Simulation summary

According to GGA-PBE, the (001) surface of In [Fm-3m] (9.5 Å film) (remark: doubtful) has a density of electronic states g(E) within roughly 0.2 eV on either side of the Fermi level of 0.545 states/eV per atom.
At the GGA-PBEsol level, hexagonal Na3N(11-20) [P6/mmm] (d_slab = 6.6 Å) (remark: doubtful) shows a density of electronic states g(E) within roughly 0.2 eV on either side of the Fermi level of 0.424 states/eV per atom.
At the LDA (VWN) level, As [Cmce] shows a density of electronic states g(E) within roughly 0.2 eV on either side of the Fermi level of 0.086 states/eV per atom.
At the GGA-PBEsol level, orthorhombic Ta3CN2(010) [Amm2] (d_slab = 9.0 Å) shows a density of electronic states g(E) within roughly 0.2 eV on either side of the Fermi level of 0.496 states/eV per atom.
According to GGA-PBEsol, tetragonal GdNiSi(100) [P4/nmm] (d_slab = 8.0 Å) (remark: doubtful) has a density of electronic states g(E) within roughly 0.2 eV on either side of the Fermi level of 0.944 states/eV per atom and a spin polarization ratio near the Fermi energy of 2.73 %.
At the PW91 level, tetragonal CoNiSi4(101) [P4/mmm] (d_slab = 6.2 Å) (remark: doubtful) shows a density of electronic states g(E) within roughly 0.2 eV on either side of the Fermi level of 0.232 states/eV per atom.
According to r²SCAN, the (110) surface of Re2AlB2 [Cmmm] (8.8 Å film) has a density of electronic states g(E) within roughly 0.2 eV on either side of the Fermi level of 0.535 states/eV per atom.
At the GGA-PBE level, orthorhombic PtNiGeSi(010) [Pmc2_1] (d_slab = 17.7 Å) shows a density of electronic states g(E) within roughly 0.2 eV on either side of the Fermi level of 0.400 states/eV per atom.
At the DFT-LDA level, cubic NaTh3 [Pm-3m] shows a density of electronic states g(E) within roughly 0.2 eV on either side of the Fermi level of 1.552 states/eV per atom.
According to GGA-PBEsol, rhombohedral ZrNbCN(11-20) [R3m] (d_slab = 4.8 Å) (remark: doubtful) has a density of electronic states g(E) within roughly 0.2 eV on either side of the Fermi level of 0.443 states/eV per atom.
At the GGA-PBEsol level, a (0001) film of Ru (thickness of about 8 Å, with substitution of the outermost Ru by Fe) shows a density of electronic states g(E) within roughly 0.2 eV on either side of the Fermi level of 1.407 states/eV per atom, a spin polarization ratio near the Fermi energy of -43.70 % and a maximum atom-resolved spin moment of 2.560 Bohr magnetons.
At the revPBE level, cubic HoS [Fm-3m] shows a density of electronic states g(E) within roughly 0.2 eV on either side of the Fermi level of 2.071 states/eV per atom, a Fermi velocity averaged over the Fermi surface of 1.209 10⁵ m/s, a spin polarization ratio near the Fermi energy of -86.65 % and a maximum atom-resolved spin moment of 3.459 Bohr magnetons.
At the GGA-PBE level, a (100) film of TiIrSi2 (approximately 8 Å thick, indexed in the unit cell of the ordered structure) shows a density of electronic states g(E) within roughly 0.2 eV on either side of the Fermi level of 0.571 states/eV per atom.
At the GGA-PBE level, tetragonal HfZrCN(110) [P4/mmm] (d_slab = 9.2 Å) shows a density of electronic states g(E) within roughly 0.2 eV on either side of the Fermi level of 0.201 states/eV per atom.
According to GGA-PBE, rhombohedral TaNb2HfC3(11-20) [R3m] (d_slab = 7.9 Å) has a density of electronic states g(E) within roughly 0.2 eV on either side of the Fermi level of 0.592 states/eV per atom.
At the GGA-PBEsol level, cubic AuLiGa(110) [F-43m] (d_slab = 14.9 Å) shows a density of electronic states g(E) within roughly 0.2 eV on either side of the Fermi level of 0.425 states/eV per atom.